Calculated properties

At the r²SCAN + transition-state theory with r²SCAN vibrations level, the Al adatom on the Al/Zr-terminated (001) surface of CrB-type ZrAl (ideal cut) (remark: this method missed its lab check on pure metals' adatoms; may include the magnetism of the slab's underside; no saddle was resolved above the path's highest minimum; the saddle point is unconfirmed; uses lower magnetic states in which it wasn't relaxed; this ideal face wouldn't be stable in equilibrium) shows a log10 of the surface-defect hopping diffusivity in cm²/s at 300 °C, parallel to [100] of -7.3.

According to HSE06 on r²SCAN geometries, a Ga atom (neighbours O at 1.90, 1.90, 1.94, 1.95 and 2.00 Å; nearest metal Ga at 2.98 Å; 4.97 Å from the defect) at an O vacancy (charge +1; the missing O was bonded to 1 Ga and 2 Zn; nearest metals Ga at 1.9 Å, Zn at 2.3 Å, Zn at 2.5 Å, Ga at 3.3 Å and Ga at 3.5 Å) in amorphous Ga-Zn oxide (Ga:Zn = 5:1) (remark: a learned potential made the glass; this form is never the stable one in HSE06) has an integrated s spin density within the atom's PAW sphere of 0.004 electrons, a spin-up minus spin-down p occupancy of the atom's PAW sphere of 0.003 electrons and a d spin density integrated over the atom's PAW sphere of 0.001 electrons.

According to DFT (PBEsol), orthorhombic NbNiP (Pnma, orthorhombic) (r2SCAN structure, axes b < a < c) has a Sharvin conductance per unit area through the (111) plane of 0.193 ×10¹⁵ S/m².

At the r²SCAN+rVV10 level, single Sc atom on freestanding 1H-MoSe2 monolayer with one Se vacancy in the top Se layer (where it lands from above) shows a Bader charge of Sc of 1.41 e, a Hirshfeld spin population of Sc, N↑ − N↓ of 0.25 Bohr magnetons, a total magnetic moment of 1 Bohr magnetons, a nearest-neighbour Sc–Mo distance of 2.72 Å and a nearest-neighbour Sc–Se distance of 2.89 Å.

According to HSE06 on r²SCAN geometries, GaN (P63mc) (wurtzite structure, under a constant hydrostatic pressure of 8 GPa, in shear on (0001) along [1-100], other stresses relaxed, stress and strain counted from the hydrostatic state) (remark: on a coarse k-mesh that may miss the band edges) has a band gap at the r2SCAN maximum stress of 2.30 eV.

At the r²SCAN+rVV10 level, the etch step (*O)2SiF2 + NH3(g) → (*O)SiF2(NH2) + *OH (NH3 breaking the Si-O back bond; once the site has reacted with 1 HF) on (101) surface of α-cristobalite SiO2 with a single-silanol density of 4.9 nm⁻² (1.63 nm² cell) shows a Si-N distance at the transition state (a bond that the reaction forms) of 1.78 Å, a O-H distance at the transition state (a bond that the reaction forms) of 1.16 Å, a scissile N–H bond length in the transition structure of 1.36 Å, a scissile Si–O bond length in the transition structure of 2.03 Å and a transition-state imaginary frequency ν‡ (lower limit) of 948 cm-1.

At the RPBE//rev-vdW-DF2 level, the reaction N2H4* → 2 NH2* on Ir(111) precovered with 1.2 (MeCp) per nm² (1.61 nm² cell) (remark: not checked against measurements) shows a reaction energy at infinite separation of the adsorbed species of -0.86 eV.

According to r²SCAN+rVV10, B-doped wurtzite Al0.67Sc0.33N with B on 12.5% of cation sites (stress-free, one quasi-random Al26Sc16B6N48 cell, single domain) has a clamped-ion piezoelectric constant e33 of -0.41 C/m2, a relaxed-ion minus clamped-ion piezoelectric constant e33 of 2.79 C/m2 and a clamped-ion elastic stiffness C33 of 371 GPa.

At the r²SCAN ΔSCF level, Sn on Ge's site next to a vacancy of Si in zinc-blende SiGe (F-43m) (an ordered alloy, charge -2, atom: Ge with 3 Si at 2.40 to 2.44 Å and 1 Sn at 2.93 Å, 2.2 Å from the defect) (remark: such values missed their lab check; one k-point can split like atoms by about 0.3 eV) shows a Ge 2p core-level shift relative to the perfect crystal of -1.11 eV, an initial-state term of ΔEB(Ge 2p) (defective minus perfect crystal) of -0.96 eV and a final-state term of the Ge 2p CLS (referenced to the defect-free bulk) of -0.15 eV.

According to r²SCAN with HSE06 band edges, Ti on Al's site in YAG (Y3Al5O12) (Ia-3d) (on the 16a site with 6 O neighbours at a mean 1.92 Å) (remark: this method missed its lab check) has a highest thermodynamically stable charge state of 1 e.

According to ωB97X-D3(BJ), gaseous RhCp(NH3)⁺ (doublet, cation of: ammine(cyclopentadienyl)rhodium) has a q_Hirshfeld(Rh) of 0.45 e, a q_Hirshfeld(Cp) of 0.25 e, a q_Hirshfeld(NH3) of 0.30 e, a Hirshfeld ρs(Rh) of 0.72, a Hirshfeld spin population on the Cp ligand of 0.25 and a Hirshfeld spin population of the ammine ligand of 0.03.

According to LAK on r²SCAN geometries, an O atom (bonded to 1 In, 1 Ga and 2 Zn at 1.84 to 2.23 Å) in low-density amorphous structure of InGaZnO4 at 5.53 grams per cubic centimetre (defect-free, quenched sample 2) (remark: such values missed their lab check; a learned potential made the glass) has a C_Q(¹⁷O) of 1.86 MHz.

At the r2SCAN meta-GGA level, a magnesium-on-gallium substitution in GaAs shows a net atomic charge of Mg from Bader analysis, defect charge state -1 of 1.59 e.

At the RPBE level, Cu at the Σ5 (310)[001] symmetric tilt grain boundary in fcc Rh (one solute atom per 0.91 nm²) (remark: only its sign in r2SCAN was checked against measurements) shows a change in Griffith work of interfacial separation per solute atom (Rice-Wang, negative if embrittling), solute at the energetically preferred site on either fracture surface of -0.58 eV.

According to r²SCAN+rVV10, a free-standing rutile (P42/mnm) TiO2(101) slab with 6 cation layers (at -2% biaxial strain, bare) (remark: this method missed its lab check) has an interlayer relaxation between cation layers 1 and 2 relative to the bulk (numbered from the surface, averaged over both faces) of -5.4 %, an interlayer relaxation between cation layers 2 and 3 relative to the bulk (numbered from the surface, averaged over both faces) of 3.2 % and an interlayer relaxation between cation layers 3 and 4 relative to the bulk (numbered from the surface, averaged over both faces) of -2.6 %.

According to rev-vdW-DF2 on r²SCAN+rVV10 geometries, one W atom on free-standing monolayer 1H-WSe2 with one W vacancy (remark: the same calculation in r2SCAN+rVV10 missed its lab check) has a binding energy at the most stable site, relative to the free atom (positive = bound) of 14.00 eV and an energy change from an adatom on the pristine sheet to the most stable site of -12.68 eV.

At the ωB97M-V//ωB97X-D3(BJ) level, electron-impact ion-pair formation from gas-phase Ti(SiCl3)Cl3 producing TiCl3⁻ and SiCl3⁺ (remark: not checked against measurements; far from the other functionals) shows a thermochemical threshold Eth(0 K) of 7.23 eV.

According to harmonic transition-state theory on r²SCAN+rVV10//rev-vdW-DF2, surface decomposition of CH3NH2* to CH3NH* + H* on the Si termination of Mo3Si(110) (remark: the same calculation in rev-vdW-DF2 missed its lab check on barriers) has a log10 of the forward rate constant in s⁻¹ at 200 °C of 0.3, a log10 of the forward rate constant in s⁻¹ at 300 °C of 2.6, a log10 of the forward rate constant in s⁻¹ at 400 °C of 4.2, a log10 of the reverse rate constant in s⁻¹ at 300 °C, per site at unit coverages of 3.0 and a log10 of the reactive sticking probability at 300 °C of -3.2.

According to RPBE//rev-vdW-DF2, Mo(NH)I* decomposition to MoNI* + H* over Mo/N-terminated β-Mo2N(001) (remark: the program warned about an electronic state) has an activation energy from the adsorbed reactant of 1.04 eV.

According to CCSD(T)//PBE0-D3(BJ), the gas-phase reaction WCl4(NH2)2 → WCl4(NH2) + NH2 (remark: not checked against measurements) has a BDE at 298 K of 220.1 kJ mol⁻¹.

According to transition-state theory on r²SCAN+rVV10, the reaction SiH4(g) → SiH3* + H* (dissociative adsorption) at the two atoms of one dimer (bare Si and bare Si) on clean Si(001)-2×1, with one Sn atom in the nearest like top site that isn't bonded to the site (2.36 nm² cell) (remark: this method missed its lab check on barriers) has a log10 of the number of barrier crossings per second per free site from the gas at 1 Torr, 400 °C of 3.4, a log10 of the number of barrier crossings per second per free site from the gas at 1 Torr, 600 °C of 3.3, a log10 of the number of barrier crossings per second per free site from the gas at 1 Torr, 800 °C of 3.3, a log10 of the number of barrier crossings per second per free site from the gas at 1 Torr, 1000 °C of 3.4, a lg(k/s⁻¹), adsorbed state → TS, at 400 °C of 10.3 and a lg(k/s⁻¹), adsorbed state → TS, at 600 °C of 10.6.

According to r2SCAN meta-GGA, nitrogen interstitial at the 90° Shockley partial in cubic Si (Fd-3m, cubic) (Burgers vector 1/6⟨112⟩, line along ⟨110⟩, glide plane (111), core structure: glide set, with the double-period reconstruction, one defect per 15.4 Å of line) (remark: this method missed its lab check) has a defect–dislocation binding energy at EF = EV + 0.07 eV, positive for attraction of 1.71 eV and a defect–dislocation binding energy at EF = EV + 0.59 eV, positive for attraction of 1.70 eV.

At the HSE06 ΔSCF on r²SCAN+rVV10 geometries level, a Cl atom (in Cl5Si2; bonded to Si; one of 5 alike) of reacted Si2Cl6 (split into Cl5Si2 (on O) and Cl (with no bond to the surface)) on a-HfO2 (6.7 OH/nm²) (coverage 0.84 per nm²) (remark: its lab check passed, but had no case like this; one small patch, and a learned potential made the glass; other products may be lower) shows a Cl 2p3/2 core-level binding energy (CLBE, from the surface's pre-adsorption vacuum level, aligned to one measured peak) of 204.76 eV.

At the LAK level, YNiSi3 (Cmmm) (r2SCAN structure, axes a < c < b) shows a Sharvin conductance per unit area through the (111) plane of 0.419 ×10¹⁵ S/m².